{"formula": "CrHfSe₄Tl", "sg": "P2/m", "xc": "r2SCAN+rVV10", "electron effective mass m* [m_e]": 0.39}
{"formula": "CoGa₆Y", "sg": "P4/mmm", "xc": "DFT-r2SCAN", "formation energy per atom [eV atom⁻¹]": -0.4}
{"formula": "LaNiPRhSn", "sg": "P4/nmm", "xc": "DFT-r2SCAN", "σ_abs/V for a small spherical nanoparticle in water at λ = 400–700 nm [μm²/μm³]": 20, "σ_abs/V for a small spherical nanoparticle in water at λ = 700–1350 nm [μm²/μm³]": 8.0}
{"formula": "GaOPtSc₄", "sg": "Cmcm", "xc": "DFT-r2SCAN", "reflectivity at 450 nm [%]": 41, "reflectivity at 550 nm [%]": 49, "reflectivity at 633 nm [%]": 49, "reflectivity at 650 nm [%]": 49}
{"formula": "AgBaBiSr", "sg": "F4̄3m", "xc": "r2SCAN+rVV10", "shear modulus μ [GPa]": 19.8, "E-modulus [GPa]": 49.5, "Poisson ratio (ν)": 0.25, "ρ [g/cm^3]": 6.60, "K [GPa]": 33.4, "universal elastic anisotropy index": 0.11}
{"formula": "Bi₂IO₄Tb", "sg": "P4/mmm", "xc": "DFT-r2SCAN", "mean Bader effective charge QB of Tb [e]": 2.25, "mean Bader effective charge QB of Bi [e]": 1.83, "mean Bader effective charge QB of O [e]": -1.31, "mean Bader effective charge QB of I [e]": -0.65}
{"formula": "HoMoO₆Sr₂", "sg": "P2₁/c", "xc": "r2SCAN+U", "average volume per atom [A^3/atom]": 14}
{"formula": "AsSSc", "sg": "Pnma", "xc": "DFT-r2SCAN", "As quadrupolar coupling constant CQ (absolute value) [MHz]": 173, "maximum arsenic nuclear quadrupole resonance (NQR) frequency [MHz]": 87.5, "S-site Vzz [×10²¹ V/m²]": -3.49, "EFG asymmetry (S)": 0.16, "S quadrupolar coupling constant CQ (absolute value) [MHz]": 5.86, "maximum sulfur nuclear quadrupole resonance (NQR) frequency [MHz]": 2.94}